First-principles data

r2SCAN+rVV10 predicts that LaIBrF in R3m, rhombohedral has a me* of 7.40 m0. r²SCAN predicts that WNiP8 in P-31c, trigonal has a calculated bandgap energy of 0.0 eV.